DFT results

[HSE06 ΔSCF on r2SCAN+rVV10 geometries] a-InGaZnO4 with OH coverage of 6.9 nm⁻², F atom (bonded to C; one of 2 alike) of intact adsorbed CF2, surface concentration Γ = 0.86 nm⁻² (remark: not checked against measurements; one small patch, and a learned potential made the glass; the surface is metastable, as it has a lower form; a bond of the surface opens): core-level F 1s binding-energy shift (relative to F bonded to C in gaseous CF2) = -4.17 eV
[r2SCAN+rVV10] bare Ru(0001) slab, reaction RuO4 → RuO4* (between the inhibitors) at a full inhibitor layer of CF3COOH (bound by CF3COOH → C2O2F3* + ½ H2; 6.3 per nm²), in-plane cell area 1.57 nm² (remark: not checked against measurements; the inhibitors move aside, over an unknown barrier): reaction energy (from the separated reactants to the adsorbed products) = -2.69 eV
[transition-state theory on HSE06-D3(BJ)//r2SCAN+rVV10] α-cristobalite SiO2(101) with 4.9 single silanols per nm², reaction O-Si(OEt)3* + H → O-Si(OEt)2(OCHMe)* + H2 (hydrogen abstraction by a radical; following O-H* + Si(OEt)4 → O-Si(OEt)3* + EtOH; the grafted Si is bonded to one O of the surface), 1.63 nm² cell (remark: not checked against measurements): log10 of the rate of crossing the barrier in s⁻¹ (from the gas at 1 Torr, per free site, 100 °C) = 4.0, log10 of the rate of crossing the barrier in s⁻¹ (from the gas at 1 Torr, per free site, 200 °C) = 4.3, log10 of the rate of crossing the barrier in s⁻¹ (from the gas at 1 Torr, per free site, 300 °C) = 4.6, log10 of the rate of crossing the barrier in s⁻¹ (from the gas at 1 Torr, per free site, 400 °C) = 4.8
[r2SCAN+rVV10] unsupported 6-cation-layer HfO2 (010) slab cleaved from the antipolar Pbca phase, orientation referred to a 10.0 Å × 5.2 Å × 5.0 Å cell, in-plane strain εxx = εyy = +3%, uncovered faces (remark: not checked against measurements): in-plane stress along the cell's 5.19 Å edge (of the equally strained bulk crystal, positive if tensile) = 13.51 GPa, in-plane stress perpendicular to the cell's 5.19 Å edge (of the equally strained bulk crystal, positive if tensile) = 12.53 GPa, in-plane shear stress magnitude along the cell's 5.19 Å edge (of the equally strained bulk crystal) = 0.00 GPa, surface stress along the cell's 5.19 Å edge (positive if tensile) = -6.07 N/m, surface stress perpendicular to the cell's 5.19 Å edge (positive if tensile) = -3.96 N/m, magnitude of the shear surface stress along the cell's 5.19 Å edge = 1.33 N/m
[HSE06 on r2SCAN geometries] cubic Si (Fd-3m), under [111] uniaxial compressive stress (remark: not checked against measurements; a rough estimate, from a coarse k-mesh): ideal compressive strength (estimated at r2SCAN's peak strain) = 29.0 GPa